Calculated properties

formula, symmetry, case, theory, remark, result
PdSi, Pnma, palladium self-interstitial (Pdᵢ), r²SCAN + transition-state theory with r²SCAN vibrations, this method missed its lab check on diffusion in compounds, log10 of the defect's own diffusion coefficient in cm²/s at 300 °C (along c) -14.8
the Au vacancy on Al-terminated P21/m AuAl(001), -, "ideal cut, lowest-energy termination, cell with β = 92°", PBEsol + transition-state theory with r²SCAN vibrations, the same calculation in r2SCAN missed its lab check on pure metals' adatoms; its lowest form is Au vacancy plus Al on Au's site plus Au on Al's site; a lower path may exist; may depend on the cell's size; this ideal face wouldn't be stable in equilibrium, log10 of the defect's own diffusion coefficient in cm²/s at 300 °C (along [010]) -12.7
Al atom adsorbed on Al/Cu-terminated CuAl(201̄) (C2/m phase), -, "surface atoms shifted to the lowest-energy configuration found at the cut's own periodicity, cell setting with β = 125°", r²SCAN + transition-state theory with r²SCAN vibrations, this method missed its lab check on pure metals' adatoms; this form of the face wouldn't be stable in equilibrium, "log10 of the defect's own diffusion coefficient in cm²/s at 300 °C (across [0-10]) -10.7; log10 of the surface mass-transport diffusivity δD in cm³/s at 100 °C (across [0-10], stoichiometric crystal) -27.7; log10 of the surface mass-transport diffusivity δD in cm³/s at 300 °C (across [0-10], stoichiometric crystal) -21.0; log10 of the surface mass-transport diffusivity δD in cm³/s at 400 °C (across [0-10], stoichiometric crystal) -19.2"
LuAl₂, Fd3̄m, Al_Lu-V_Lu pair, PBEsol + transition-state theory with r²SCAN vibrations, the same calculation in r2SCAN missed its lab check on diffusion in compounds, log10 of the defect's own diffusion coefficient in cm²/s at 300 °C -13.0
OsAl, Pm-3m, Os-Al divacancy, RPBE + transition-state theory with r²SCAN vibrations, "the same calculation in r2SCAN missed its lab check on diffusion in compounds; its lowest form is 2 × Os vacancy plus Os on Al's site; a lower path may exist; uses lower magnetic states in which it wasn't relaxed; an unusually large prefactor, for which the harmonic approximation is untested", log10 of the defect's own diffusion coefficient in cm²/s at 300 °C -24.3
single silicon adatom on the silicon-terminated (112) face of ThSi₂-structured LaSi₂, -, "bulk-truncated surface, most stable termination", PBEsol + transition-state theory with r²SCAN vibrations, the same calculation in r2SCAN missed its lab check on pure metals' adatoms; a lower path may exist; this ideal face wouldn't be stable in equilibrium, log10 of the defect's own diffusion coefficient in cm²/s at 300 °C (along [-110]) -14.0
the Si adatom on Ca-terminated CrB-type CaSi(010), -, "ideal cut, lowest-energy termination", RPBE + transition-state theory with r²SCAN vibrations, the same calculation in r2SCAN missed its lab check on pure metals' adatoms, "log10 of the defect's own diffusion coefficient in cm²/s at 300 °C (along [001]) -12.2; log10 of the surface mass-transport diffusivity δD in cm³/s at 100 °C (along [001], stoichiometric crystal) -30.0; log10 of the surface mass-transport diffusivity δD in cm³/s at 300 °C (along [001], stoichiometric crystal) -22.5; log10 of the surface mass-transport diffusivity δD in cm³/s at 400 °C (along [001], stoichiometric crystal) -20.4"
Si vacancy on Si-terminated fluorite CoSi2(311), -, "bulk-truncated surface, most stable termination", PBEsol + transition-state theory with r²SCAN vibrations, the same calculation in r2SCAN missed its lab check on pure metals' adatoms; the vibrations may not be converged with the k-points; a lower path may exist; this ideal face wouldn't be stable in equilibrium, "log10 of the defect's own diffusion coefficient in cm²/s at 300 °C (across [0-11]) -12.7; log10 of the surface mass-transport diffusivity δD in cm³/s at 100 °C (across [0-11], stoichiometric crystal) -33.2; log10 of the surface mass-transport diffusivity δD in cm³/s at 300 °C (across [0-11], stoichiometric crystal) -25.1; log10 of the surface mass-transport diffusivity δD in cm³/s at 400 °C (across [0-11], stoichiometric crystal) -22.8"
the Ni adatom on Al/Ni-terminated CsCl-type NiAl(110), -, ideal cut, r²SCAN + transition-state theory with r²SCAN vibrations, this method missed its lab check on pure metals' adatoms; uses lower magnetic states in which it wasn't relaxed, "log10 of the defect's own diffusion coefficient in cm²/s at 300 °C (along [001]) -6.0; log10 of the surface mass-transport diffusivity δD in cm³/s at 100 °C (along [001], stoichiometric crystal) -36.2; log10 of the surface mass-transport diffusivity δD in cm³/s at 300 °C (along [001], stoichiometric crystal) -27.2; log10 of the surface mass-transport diffusivity δD in cm³/s at 400 °C (along [001], stoichiometric crystal) -24.7"
the Al adatom on Al/Cu-terminated D513 Cu2Al3(11-20), -, ideal cut, PBEsol + transition-state theory with r²SCAN vibrations, the same calculation in r2SCAN missed its lab check on pure metals' adatoms; this ideal face wouldn't be stable in equilibrium, log10 of the defect's own diffusion coefficient in cm²/s at 300 °C (across [001]) -12.5
Al vacancy on the Al-terminated (101) surface of I4/mmm Al₄Ca, -, "bulk-truncated surface, most stable termination", r²SCAN + transition-state theory with r²SCAN vibrations, this method missed its lab check on pure metals' adatoms; the barrier is too low for transition-state theory; this ideal face wouldn't be stable in equilibrium, "log10 of the defect's own diffusion coefficient in cm²/s at 300 °C (along [010]) -2.6; log10 of the surface mass-transport diffusivity δD in cm³/s at 100 °C (along [010], stoichiometric crystal) -14.9; log10 of the surface mass-transport diffusivity δD in cm³/s at 300 °C (along [010], stoichiometric crystal) -12.7; log10 of the surface mass-transport diffusivity δD in cm³/s at 400 °C (along [010], stoichiometric crystal) -12.1"
LuSi, Cmcm, Si_Lu-V_Lu pair, r²SCAN + transition-state theory with r²SCAN vibrations, this method missed its lab check on diffusion in compounds; its lowest form is 2 × Lu vacancy plus Si interstitial; a lower path may exist, log10 of the defect's own diffusion coefficient in cm²/s at 300 °C (along c) -17.3